Calculated properties

compound  system  method  remark  integrated s spin density within the atom's PAW sphere [electrons]  np↑ − np↓ within the atomic PAW sphere [electrons]  d-projected spin population within the atomic PAW sphere [electrons]
amorphous InGaZnO4 of low density (5.24 g/cm³)  In atom (neighbours O at 2.12, 2.25, 2.26 and 2.38 Å; nearest metal Zn at 2.96 Å; 2.42 Å from the defect) with the most spin in its sphere at an O vacancy holding one H (charge 0; as H on metal; the missing O was bonded to 2 In and 2 Zn; nearest metals In at 2.1 Å, Zn at 2.4 Å, In at 2.4 Å, Zn at 2.6 Å and Ga at 4.1 Å)  LAK on r2SCAN geometries  a learned potential made the glass; this form is never the stable one in HSE06  0.181  0.080  -0.002